Compound & Symmetry & Case & Theory & ω at 50% κ$_{ph}$ accumulation (100 nm grains) [cm-1] & ω at 90% κ$_{ph}$ accumulation (100 nm grains) [cm-1] \\
\hline
Y5Ru2O12 & C2/m & at 300 K & r2SCAN meta-GGA & 93 & 265 \\